Relaxed structures from a DFT study of CHCCH(CH)O adsorbed on Ir(100)

They can include metastable forms and reference structures, such as a clean host or a free molecule. Learned potentials proposed many of the starting structures, and made any amorphous part.

A slab (C4H3Ir80O), relaxed in rev-vdW-DF2 with the first 48 atoms held:
88
Lattice="10.9144 0 0 0 10.9144 0 0 0 25" pbc="T T F"
Ir 0 0 6
Ir 2.729 0 6
Ir 5.457 0 6
Ir 8.186 0 6
Ir 0 2.729 6
Ir 2.729 2.729 6
Ir 5.457 2.729 6
Ir 8.186 2.729 6
Ir 0 5.457 6
Ir 2.729 5.457 6
Ir 5.457 5.457 6
Ir 8.186 5.457 6
Ir 0 8.186 6
Ir 2.729 8.186 6
Ir 5.457 8.186 6
Ir 8.186 8.186 6
Ir 1.364 1.364 7.929
Ir 4.093 1.364 7.929
Ir 6.822 1.364 7.929
Ir 9.55 1.364 7.929
Ir 1.364 4.093 7.929
Ir 4.093 4.093 7.929
Ir 6.822 4.093 7.929
Ir 9.55 4.093 7.929
Ir 1.364 6.822 7.929
Ir 4.093 6.822 7.929
Ir 6.822 6.822 7.929
Ir 9.55 6.822 7.929
Ir 1.364 9.55 7.929
Ir 4.093 9.55 7.929
Ir 6.822 9.55 7.929
Ir 9.55 9.55 7.929
Ir 0 0 9.859
Ir 2.729 0 9.859
Ir 5.457 0 9.859
Ir 8.186 0 9.859
Ir 0 2.729 9.859
Ir 2.729 2.729 9.859
Ir 5.457 2.729 9.859
Ir 8.186 2.729 9.859
Ir 0 5.457 9.859
Ir 2.729 5.457 9.859
Ir 5.457 5.457 9.859
Ir 8.186 5.457 9.859
Ir 0 8.186 9.859
Ir 2.729 8.186 9.859
Ir 5.457 8.186 9.859
Ir 8.186 8.186 9.859
Ir 1.381 1.366 11.833
Ir 4.088 1.367 11.818
Ir 6.814 1.372 11.815
Ir 9.549 1.358 11.831
Ir 1.379 4.079 11.828
Ir 4.082 4.105 11.811
Ir 6.823 4.087 11.821
Ir 9.553 4.093 11.816
Ir 1.355 6.819 11.8
Ir 4.09 6.823 11.807
Ir 6.835 6.82 11.81
Ir 9.544 6.821 11.821
Ir 4.078 9.541 11.805
Ir 6.833 9.549 11.807
Ir 1.365 9.553 11.816
Ir 9.558 9.553 11.822
Ir 10.91 2.733 13.641
Ir 0.003 5.458 13.635
Ir 2.721 5.477 13.632
Ir 5.459 5.479 13.614
Ir 8.192 5.456 13.643
Ir 0.005 8.186 13.634
Ir 2.721 8.172 13.629
Ir 5.461 8.172 13.616
Ir 8.191 8.192 13.639
Ir 0.022 10.904 13.649
Ir 8.184 0.012 13.715
Ir 2.643 2.736 13.727
Ir 8.205 2.702 13.719
Ir 5.522 2.828 13.723
Ir 5.474 10.817 13.741
Ir 2.738 10.912 13.731
C 6.025 1.379 15.086
C 7.465 1.344 15.212
C 4.062 0.15 15.295
O 4.104 2.655 15.271
C 4.687 1.435 15.844
H 4 10.253 16.035
H 7.963 1.335 16.192
H 4.675 1.538 16.943

A slab (C4H3Ir80O), relaxed in rev-vdW-DF2 with the first 48 atoms held:
88
Lattice="10.9144 0 0 0 10.9144 0 0 0 25" pbc="T T F"
Ir 0 0 6
Ir 2.729 0 6
Ir 5.457 0 6
Ir 8.186 0 6
Ir 0 2.729 6
Ir 2.729 2.729 6
Ir 5.457 2.729 6
Ir 8.186 2.729 6
Ir 0 5.457 6
Ir 2.729 5.457 6
Ir 5.457 5.457 6
Ir 8.186 5.457 6
Ir 0 8.186 6
Ir 2.729 8.186 6
Ir 5.457 8.186 6
Ir 8.186 8.186 6
Ir 1.364 1.364 7.929
Ir 4.093 1.364 7.929
Ir 6.822 1.364 7.929
Ir 9.55 1.364 7.929
Ir 1.364 4.093 7.929
Ir 4.093 4.093 7.929
Ir 6.822 4.093 7.929
Ir 9.55 4.093 7.929
Ir 1.364 6.822 7.929
Ir 4.093 6.822 7.929
Ir 6.822 6.822 7.929
Ir 9.55 6.822 7.929
Ir 1.364 9.55 7.929
Ir 4.093 9.55 7.929
Ir 6.822 9.55 7.929
Ir 9.55 9.55 7.929
Ir 0 0 9.859
Ir 2.729 0 9.859
Ir 5.457 0 9.859
Ir 8.186 0 9.859
Ir 0 2.729 9.859
Ir 2.729 2.729 9.859
Ir 5.457 2.729 9.859
Ir 8.186 2.729 9.859
Ir 0 5.457 9.859
Ir 2.729 5.457 9.859
Ir 5.457 5.457 9.859
Ir 8.186 5.457 9.859
Ir 0 8.186 9.859
Ir 2.729 8.186 9.859
Ir 5.457 8.186 9.859
Ir 8.186 8.186 9.859
Ir 1.365 1.365 11.832
Ir 4.086 1.358 11.817
Ir 6.823 1.366 11.799
Ir 9.571 1.354 11.816
Ir 1.363 4.093 11.805
Ir 4.103 4.091 11.799
Ir 6.824 4.099 11.805
Ir 9.545 4.095 11.797
Ir 1.363 6.824 11.824
Ir 4.105 6.825 11.811
Ir 6.821 6.829 11.825
Ir 9.549 6.828 11.818
Ir 6.822 9.54 11.82
Ir 1.366 9.56 11.822
Ir 4.088 9.561 11.839
Ir 9.566 9.552 11.832
Ir 5.517 0.043 13.631
Ir 8.18 0.012 13.626
Ir 2.736 2.747 13.621
Ir 5.468 2.745 13.631
Ir 8.188 2.735 13.628
Ir 10.906 2.753 13.629
Ir 2.736 5.42 13.62
Ir 5.466 5.444 13.636
Ir 10.902 5.438 13.632
Ir 8.188 5.455 13.632
Ir 8.182 8.18 13.649
Ir 10.815 0.013 13.719
Ir 5.459 8.204 13.729
Ir 10.909 8.19 13.711
Ir 2.849 0.086 13.789
Ir 2.7 8.041 13.797
C 3.195 9.59 15.196
C 1.227 8.366 15.321
C 4.217 8.612 15.299
O 1.315 10.886 15.254
C 1.821 9.659 15.873
H 1.168 7.564 16.071
H 4.324 8.017 16.217
H 1.749 9.78 16.967

A slab (C4H3Ir80O), relaxed in rev-vdW-DF2 with the first 48 atoms held:
88
Lattice="10.9144 0 0 0 10.9144 0 0 0 25" pbc="T T F"
Ir 0 0 6
Ir 2.729 0 6
Ir 5.457 0 6
Ir 8.186 0 6
Ir 0 2.729 6
Ir 2.729 2.729 6
Ir 5.457 2.729 6
Ir 8.186 2.729 6
Ir 0 5.457 6
Ir 2.729 5.457 6
Ir 5.457 5.457 6
Ir 8.186 5.457 6
Ir 0 8.186 6
Ir 2.729 8.186 6
Ir 5.457 8.186 6
Ir 8.186 8.186 6
Ir 1.364 1.364 7.929
Ir 4.093 1.364 7.929
Ir 6.822 1.364 7.929
Ir 9.55 1.364 7.929
Ir 1.364 4.093 7.929
Ir 4.093 4.093 7.929
Ir 6.822 4.093 7.929
Ir 9.55 4.093 7.929
Ir 1.364 6.822 7.929
Ir 4.093 6.822 7.929
Ir 6.822 6.822 7.929
Ir 9.55 6.822 7.929
Ir 1.364 9.55 7.929
Ir 4.093 9.55 7.929
Ir 6.822 9.55 7.929
Ir 9.55 9.55 7.929
Ir 0 0 9.859
Ir 2.729 0 9.859
Ir 5.457 0 9.859
Ir 8.186 0 9.859
Ir 0 2.729 9.859
Ir 2.729 2.729 9.859
Ir 5.457 2.729 9.859
Ir 8.186 2.729 9.859
Ir 0 5.457 9.859
Ir 2.729 5.457 9.859
Ir 5.457 5.457 9.859
Ir 8.186 5.457 9.859
Ir 0 8.186 9.859
Ir 2.729 8.186 9.859
Ir 5.457 8.186 9.859
Ir 8.186 8.186 9.859
Ir 9.534 1.349 11.781
Ir 1.38 1.373 11.824
Ir 4.069 1.387 11.846
Ir 6.807 1.363 11.802
Ir 1.356 4.096 11.818
Ir 6.818 4.103 11.832
Ir 9.539 4.087 11.808
Ir 1.367 6.834 11.81
Ir 4.107 6.82 11.816
Ir 6.838 6.808 11.84
Ir 9.545 6.815 11.821
Ir 6.82 9.537 11.808
Ir 9.539 9.544 11.802
Ir 1.364 9.558 11.805
Ir 4.1 9.559 11.8
Ir 4.067 4.083 11.872
Ir 10.905 0.004 13.619
Ir 5.466 2.718 13.649
Ir 8.149 2.674 13.627
Ir 10.834 2.654 13.644
Ir 0 8.232 13.624
Ir 2.748 8.216 13.623
Ir 5.462 8.186 13.636
Ir 8.188 8.191 13.645
Ir 2.725 10.897 13.639
Ir 5.456 10.91 13.632
Ir 8.179 10.899 13.628
Ir 2.74 5.504 13.686
Ir 5.472 5.46 13.658
Ir 2.681 2.729 13.771
Ir 8.253 5.396 13.759
Ir 0.063 5.606 13.812
C 10.683 3.942 15.155
C 9.585 4.868 15.288
C 1.546 5.432 15.325
O 2.063 3.053 15.645
C 1.14 4.072 15.926
H 1.582 6.268 16.038
H 9.425 5.398 16.238
H 1.014 4.098 17.025
